Calculated properties

Q: What does hybrid DFT (HSE06) give for hexagonal WGe2 [P6222, #180]?
A: The max. Γ phonon freq. (computed cell) is 261.4 cm^-1.

Q: What does DFT (LDA) give for rhombohedral RbIrSe2 [R-3m, #166]?
A: The average volume per atom is 22.8 Å³/atom.

Q: What does DFT (PBEsol) give for Sr3STe2 [P-3m1]?
A: The reciprocal of the direction-averaged inverse hole effective mass is 0.376 m_e.

Q: What does DFT (PBEsol) give for tetragonal ZrNi2Si2 [I4/mmm, #139] (uniaxial strain ∥ [001]: -0.75%)?
A: The ρλ product along [001] is 7.015 10⁻¹⁶ Ω m², the E(ε) − E(0) is 0.354 meV atom⁻¹ and the axial stress under uniaxial loading (tensile positive) is -1.336 GPa.